Simulation summary

* Cs2AgYCl6 in Fm-3m: r2SCAN+rVV10 magnetic moment 0.00 μB/atom
* cubic Au2TiAl in Fm-3m, cubic: r2SCAN meta-GGA magnetic moment 0.00 μB/atom
* cubic Cs3BiF6 in Fm-3m, cubic: r2SCAN meta-GGA magnetic moment 0.00 μB/atom
* KMgAs in P4/nmm: r2SCAN meta-GGA magnetic moment 0.00 μB/atom
* rhombohedral KInO2 in R-3m, rhombohedral: r2SCAN meta-GGA magnetic moment 0.00 μB/atom
* L12 TiAl3 in Pm-3m: r2SCAN meta-GGA magnetic moment 0.00 μB/atom
* cubic magnesium hexafluorostannate (MgSnF6) in Fm-3m, cubic: r2SCAN meta-GGA magnetic moment 0.00 μB/atom
* ScOI in C2/m: r2SCAN+D4 magnetic moment 0.00 μB/atom
* cubic sodium antimony hexafluoride (NaSbF6) in Fm-3m, cubic: r2SCAN meta-GGA magnetic moment 0.00 μB/atom
* Rb2SiF6 in P-3m1: DFT (PBEsol) magnetic moment 0.00 μB/atom
* orthorhombic caesium lead triiodide (CsPbI3) in Cmcm, orthorhombic: r2SCAN+rVV10 magnetic moment 0.00 μB/atom
* rhombohedral LuInSe2 in R-3m, rhombohedral: r2SCAN+rVV10 magnetic moment 0.00 μB/atom